Computed values

CoNiSi4 (space group P4/mmm, #123) was studied in r²SCAN, where its 1D u_rms(Co) at 0 K equals 0.036 Å, its 1D u_rms(Ni) at 0 K equals 0.038 Å and its 1D u_rms(Si) at 0 K equals 0.045 Å.

Within r²SCAN, As2GaLiNa2 (space group Cmce, #64) (temperature: 300 K) is found to have a κ_L along a in a single 100 nm grain of 2.3 W m-1 K-1, a single-grain lattice thermal conductivity κ_l (b axis, 100 nm grain) of 1.2 W m-1 K-1 and a lattice thermal conductivity κ_L of an individual 100 nm crystallite along the c axis of 2.2 W m-1 K-1.

The Lu 4d photoelectron line of lutetium carbodiimide (space group R-3c, #167) (reference: lutetium, in space group 194) was studied in r²SCAN, where its core-level binding energy shift equals -0.51 eV, its core-level binding energy shift due to initial-state effects equals -2.47 eV and its final-state contribution to the CLS equals 1.96 eV.

Within r²SCAN, CaCoSi (space group P4/nmm) is found to have a plasma frequency along the a axis of 3.6 eV and a c-axis plasma frequency of 4.3 eV.

Electrons in K3PtH5 (space group P4/mbm) was studied in r2SCAN + SOC, where its Seebeck coefficient at 600 K and a carrier concentration of 1e+18 cm⁻³ equals -720 uV/K, its Seebeck coefficient at 600 K and a carrier concentration of 1e+19 cm⁻³ equals -522 uV/K, its Seebeck coefficient at 600 K and a carrier concentration of 1e+20 cm⁻³ equals -324 uV/K and its Seebeck coefficient at 600 K and a carrier concentration of 1e+21 cm⁻³ equals -132 uV/K.

Within r2SCAN and r2SCAN+rVV10, C6H6AgClO4 (space group Cmcm, #63) is found to have an optical permittivity ε_opt of 3.10, a lattice contribution to the static dielectric constant of 2.29, an optical index n of 1.76, a double refraction of 0.195, a sub-bandgap reflectance of 0.076 and an α_el of 17.4 Å³ per formula unit.

Ca3O8Ta2 (space group I4_1/a, #88) (temperature: 300 K) was studied in r²SCAN, where its size of cubic forces relative to harmonic forces in per cent for classical thermal motion equals 15, its percentage contribution of four-phonon processes to the scattering of heat-carrying phonons equals 6 and its percentage of lattice thermal conductivity from wave-like tunnelling equals 36.

K2PdS2 (space group Immm, #71) (temperature: 300 K) was studied in r²SCAN, where its phonon frequency at which cumulative κ_lat reaches 50% of the total equals 68 cm⁻¹ and its phonon frequency at which cumulative κ_lat reaches 90% of the total equals 134 cm⁻¹.